Simulation summary

With DFT-r2SCAN, we obtain for elemental silicon (space group P6_3/mmc) (hexagonal-diamond structure, in tension along [0001], other stresses relaxed) (remark: not checked against measurements) an engineering strain corresponding to the ideal tensile strength of 17.5 %.
With r2SCAN ΔSCF on r2SCAN+rVV10 geometries, we obtain for a Cl atom (bonded to Ge; 4.0 Å above the adsorbate-free surface's top heavy atom) of intact adsorbed GeCl4 on Ir(111), with a quarter layer of O in fcc hollows (2×2) (coverage 0.98 per nm²) (remark: its lab check passed, but had no case like this; at best metastable, as a reacted form is lower) a Cl 2p3/2 BE (vs. EF, one-point calibration to experiment) of 198.04 eV.